{"compound": "Ta₄Ir₅In", "space_group": "Pmmm", "method": "DFT-r2SCAN", "shortest Ta–Ir bond length [angstrom]": 2.77, "shortest Ir–In bond length [angstrom]": 2.85}